First-principles data

| Crystal | Space group | Method | Result |
|---|---|---|---|
| CaRuIrAs2 | I-4m2 | r²SCAN | worst-axis ρ_0λ 19.3 ×10⁻¹⁶ Ω m² |
| Ti-W compound TiW | Pmmn | r²SCAN | worst-axis ρ_0λ 19.5 ×10⁻¹⁶ Ω m² |
| Tl3RhPa2Se6 | C2/m | r2SCAN+rVV10 | worst-axis ρ_0λ 116 ×10⁻¹⁶ Ω m²; transport spin polarization P_t 51 % |
| La5Pt4AuAl15 | I4mm | r²SCAN | worst-axis ρ_0λ 29.6 ×10⁻¹⁶ Ω m² |
| AgAu2AlTe4 | I-42m | r2SCAN+rVV10 | worst-axis ρ_0λ 28.2 ×10⁻¹⁶ Ω m² |
| Tm-Ni-In compound Tm5Ni2In4 | Pbam | r²SCAN | worst-axis ρ_0λ 48.1 ×10⁻¹⁶ Ω m² |
| KTa2Te4 | C2/m | r2SCAN+rVV10 | worst-axis ρ_0λ 101 ×10⁻¹⁶ Ω m² |
| La-Pd-Al compound La2PdAl | P4/mmm | r²SCAN | worst-axis ρ_0λ 22.8 ×10⁻¹⁶ Ω m² |
| MgRu6As4 | P-6m2 | r²SCAN | worst-axis ρ_0λ 27.3 ×10⁻¹⁶ Ω m² |
| silver palladium rhodium oxide Ag2Pd2RhO6 | C2/m | r²SCAN | worst-axis ρ_0λ 86.4 ×10⁻¹⁶ Ω m² |
| CaMn4Al8 | I4/mmm | r²SCAN | worst-axis ρ_0λ 40.2 ×10⁻¹⁶ Ω m² |
| Co-Ni-Al compound CoNi15Al4 | P4/mmm | r²SCAN | worst-axis ρ_0λ 21.2 ×10⁻¹⁶ Ω m²; transport spin polarization P_t 27 % |
| Hf5Fe4Zn | P4/mmm | r²SCAN | worst-axis ρ_0λ 52.0 ×10⁻¹⁶ Ω m² |
| V-Rh-Ir compound V3Rh2Ir3 | Immm | r²SCAN | worst-axis ρ_0λ 13.0 ×10⁻¹⁶ Ω m²; transport spin polarization P_t 6 % |
| cobalt platinum germanide CoPtGe2 | Pmc21 | r²SCAN | worst-axis ρ_0λ 52.7 ×10⁻¹⁶ Ω m² |
| CePd3In2 | Pnma | r²SCAN | worst-axis ρ_0λ 43.3 ×10⁻¹⁶ Ω m² |
| Cu-Zn compound Cu2Zn | I41/amd | r²SCAN | worst-axis ρ_0λ 7.68 ×10⁻¹⁶ Ω m² |
| Ca-Pt-Zn compound CaPt2Zn3 | P6/mmm | r²SCAN | worst-axis ρ_0λ 22.6 ×10⁻¹⁶ Ω m² |
| Dy-Rh-Sn compound DyRhSn | P-62m | r²SCAN | worst-axis ρ_0λ 29.0 ×10⁻¹⁶ Ω m² |
| Mg-Pd-Ga compound Mg4PdGa2 | Cmmm | r²SCAN | worst-axis ρ_0λ 18.5 ×10⁻¹⁶ Ω m² |
| Nb-Ni-Ru compound NbNiRu | Amm2 | r²SCAN | worst-axis ρ_0λ 25.0 ×10⁻¹⁶ Ω m²; transport spin polarization P_t 10 % |
| Y2Pd9Ag | P4/mmm | r²SCAN | worst-axis ρ_0λ 17.1 ×10⁻¹⁶ Ω m² |
| calcium iron cobalt carbide Ca2Fe2Co3C4 | Fmmm | r²SCAN | worst-axis ρ_0λ 54.4 ×10⁻¹⁶ Ω m²; transport spin polarization P_t 33 % |
| Sc-In-Ga compound Sc5InGa4 | P4/mmm | r²SCAN | worst-axis ρ_0λ 60.4 ×10⁻¹⁶ Ω m² |